DFT results

formula; space group; functional; energy separation between the two highest valence bands [eV]
lanthanum nitride; Pmmn, #59; r2SCAN meta-GGA; 0.00
AgF8KY2; Pmmm, #47; r2SCAN meta-GGA; 0.00
CF4; C2/c; r2SCAN+rVV10; 0.00
CsKSSe2Sn; C2/m, #12; r2SCAN+rVV10; 0.05